DFT results

CaAuBi (P63mc) was studied in optB86b-vdW, where its electronic density of states near the Fermi level (within about 0.2 eV) equals 0.172 states/eV per atom.
Within r2SCAN, VCo2Pb (Fm-3m) is found to have an enthalpy of formation of 0.27 eV atom⁻¹.
Ru7Pt (Fmm2) was studied in PBEsol, where its electronic density of states near the Fermi level (within about 0.2 eV) equals 0.854 states/eV per atom.
C2H4N4 (Cc) was studied in PET-OMAD-S (machine-learned potential) (remark: doubtful: it includes the strain energy of another functional's geometry), where its enthalpy of formation equals -0.06 eV atom⁻¹.
Sc8Cd3Ag (C2/m) ([010]–[100] shear strain: +3.38%) was studied in PBEsol, where its electronic density of states near the Fermi level (within about 0.4 eV) equals 1.380 states/eV per atom, its strain energy equals 1.670 meV/atom and its shearing stress equals 0.819 GPa.
Ti4PAsSb2 (P2/m) was studied in PET-OMAD-S (machine-learned potential), where its enthalpy of formation equals -0.78 eV atom⁻¹.
Within PET-MAD-S 1.6 (machine-learned potential), Fr3CuAg2Bi2 (C2/m) (C2/m order with 33% unlike pairs) is found to have a total energy minus that of the C2/m configuration in which 67% of pairs are unlike of 0.670 meV/atom.
Within DD-r2SCANH, CClN (Pmmn) (P = 4.5 GPa) is found to have a calculated band gap of 8.24 eV.
Within HSE06+D3, HfSe3 (P21/m) ([010] axis strained by +1.5%, remaining dimensions unchanged) is found to have a mean NN distance of 2.524 Å, a d_min(Se–first shell) of 2.342 Å and a longest Se bond length in the first coordination shell of 2.859 Å.
Within PET-OMAD-S (machine-learned potential), SbVO4 (Cmc21) is found to have a bulk modulus B0 of 45 GPa.
Within HISS, CaRuCuSi2 (C2) is found to have an electronic density of states near the Fermi level (within about 0.4 eV) of 0.333 states/eV per atom.
Within PBEsol, Sr2CuSb2O8 (C2/m) (constrained to the Sr2CuP2O8 lattice) is found to have a largest local magnetic moment (spin contribution) of 0.559 μ_B and a median energy of optical excitations of 7.276 eV.
Cu2ZnPbSe3Te (Cm) was studied in SevenNet-l3i5 (machine-learned potential), where its minimum optical phonon frequency ω_min at the Γ point (imaginary modes negative) equals 35.77 cm-1.
Within r2SCAN+D3(BJ), Pt4S3Se3Te2 (Cm) is found to have a d_min(Te–first shell) of 2.647 Å and a longest Te bond length in the first coordination shell of 2.667 Å.
Within LDA, C14H4S12 (P-1) (-3% biaxial strain in (001), no Poisson relaxation) is found to have an electron effective mass of 2.21 m₀.
WAu2Ni2 (C2/m) was studied in PBEsol, where its calculated band gap equals 0.00 eV.